Calculated properties

* uncoated rutile-phase SnO2(110), ordered monolayer of the alcohol C18H38O (R-OH → RO* + H*, R = octadecyl, H* on a surface anion), coverage 4.66 molecules nm⁻², 2 per surface cell: BEEF-vdW on rev-vdW-DF2 geometries (remark: not checked against measurements; sensitive to the slab's thickness; protons moved, so the layer isn't quite the equation's product) reaction energy per molecule relative to the uncoated surface and gas-phase molecules (negative = favorable) -2.09 eV
* Pd2Si (P-62m), unsupported 0.9-nm-thick nanosheet with (0001) faces, made, 5-atomic-layer slab, Pd/Si-terminated on both sides with an as-cut spacing of 1.75 Å to the next Pd/Si layer, transport along [11-20] at 300 K: PBEsol + non-self-consistent spin-orbit coupling on rescaled r²SCAN geometries (remark: not checked against measurements) ballistic conductance per unit width for a Fermi level shift of +0.2 eV 4.94 G₀/nm
* reaction Ru(dmbd)(CO)3* → Ru(CO)3* + dmbd* on Ru(10-15) precovered with 11.8 H per nm², 1.69 nm² cell, dmbd: 2,3-dimethylbutadiene: rev-vdW-DF2 (remark: this method missed its lab check on clean surfaces' barriers; an adsorbed state may be short-lived; it may split as it lands; DFT didn't follow the whole path) activation barrier relative to the adsorbed reactant 0.71 eV
* AlAs8Ga7 (F-43m), manganese at the gallium position (Mn_Ga), ordered alloy, Wyckoff position 4a, coordinated by 4 As at an average distance of 2.46 Å: DD-RSH-CAM (remark: spin-orbit coupling matters here, and is left out; may be too deep; less sure for a partly filled d or f shell; this method missed its lab check) acceptor ionization energy (0/1−) 0.29 eV, (0/1−) level's depth below the conduction band minimum 1.42 eV
* the aqueous cleavage of the Si-N bond of Si(CH3)2(NH2)-NHSiH3 (a cluster model of SiCN) by F⁻ with NH4⁺, 3 further explicit waters, etchant at 1 mol/L, its parts already together, associative path: ωB97M-V/SMD//B3LYP-D4 (remark: this method missed its lab check; ωB97M-V's Si-N barriers are far below those from measured etch rates) ΔG‡(25 °C, largest rise from reactants or any earlier minimum) 66.5 kJ/mol, per-bond log10 TST rate (rate in s⁻¹) for 1 M preassociated etchant at T = 25 °C 1.2
* gas-phase ligand exchange Sn(N(CH3)2)4 + Si2H6 → SnH(N(CH3)2)3 + CH3N(CH3)SiH2SiH3: ωB97X-D3(BJ) activation entropy at 298 K and 1 bar relative to the separated reactants on the singlet surface -188.2 J/(mol K), ΔZPE‡ (singlet, relative to separated reactants) 10.4 kJ/mol
* Ge(100)-(2×1), with one H on each dimer atom, etch step (*Ge)2(*GeH)Ge(OCH3) + H2O(g) → (*Ge)2Ge(OCH3)(OH) + *GeH2 (H2O breaking the Ge-Ge dimer bond), 1.28 nm² cell: r²SCAN+rVV10 (remark: so low a frequency is only rough) TS imag. freq. (lower limit) 123 cm^-1
* Al4AsSb3 (P-43m), interstitial tungsten (W_i), alloy with an ordered atomic arrangement: r²SCAN+rVV10 with HSE06 band edges (remark: a lower state may be missing; such peaks were too low in GaN) Eem (radiative h⁺ capture, initial charge 0) 0.69 eV
* gas-phase ligand exchange Sn(N(CH3)2)4 + AlCl3 → Sn(N(CH3)2)3Cl + Al(N(CH3)2)Cl2: r²SCAN-D4//ωB97X-D3(BJ) (remark: not checked against measurements) 298 K reaction enthalpy -51.0 kJ/mol
* pristine GaN (10-10) facet, Cl atom (bonded to Ta) of intact adsorbed TaCl5, adsorbate coverage of 1.01 per nm²: PBEsol ΔSCF on r²SCAN+rVV10 geometries (remark: its lab check passed, but had no case like this; partly dissociated, with a bond stretched by over 18%) binding energy Eb of the chlorine 2p3/2 level with respect to the vacuum level of the surface without adsorbates (calibrated to one measured line) 203.40 eV
* hydroxylated (101) face of α-cristobalite SiO2 with 4.9 OH nm⁻² present as single silanols, band of the bend of OH bonded to Si (mixed with the Si-O stretch of OH bonded to Si; the 3rd highest in wavenumber of 3 such; one mode per cell) at the reacting site after the step O-H* + SiMe2(NMe2)2 → O-SiMe(NMe2)2* + CH4, cell area 1.6 nm²: r²SCAN+rVV10 (remark: the product may have lower forms) contrib. of named motion to band 53 %
* oxidative addition reaction RuH2(PF3)3 + SiH2Cl2 → RuH2(SiH2Cl)Cl(PF3)3 in the gas phase: transition-state theory with Eckart tunneling on r²SCAN-D4//ωB97X-D3(BJ) (remark: the same calculation in ωB97M-V missed its lab check on rates; overstated, as the saddle lies below the reactants; may be far slower at low pressure) log₁₀ of the second-order rate constant (cm³ molecule⁻¹ s⁻¹) in the infinite-pressure limit at 100 °C -12.4, log₁₀ of the second-order rate constant (cm³ molecule⁻¹ s⁻¹) in the infinite-pressure limit at 200 °C -13.3, log₁₀ of the second-order rate constant (cm³ molecule⁻¹ s⁻¹) in the infinite-pressure limit at 300 °C -13.8, log₁₀ of the second-order rate constant (cm³ molecule⁻¹ s⁻¹) in the infinite-pressure limit at 400 °C -14.2